Simulation summary

| crystal | system | functional | remark | oxygen-17 quadrupolar coupling C_Q [MHz] | asymmetry parameter of the nuclear quadrupole interaction |
|---|---|---|---|---|---|
| InGaZnO4 (amorphous, low density, 5.53 g/cm³) | O atom (bonded to 1 In and 2 Ga; 3.63 Å from the defect) at an O vacancy holding two H (charge +2; as one H on metal and a hydroxyl; the missing O was bonded to 2 In and 2 Zn; nearest metals In at 1.9 Å, In at 2.1 Å, Zn at 2.4 Å, Zn at 3.1 Å and Ga at 3.6 Å) | r²SCAN | such values missed their lab check; a learned potential made the glass | 5.73 | 0.20 |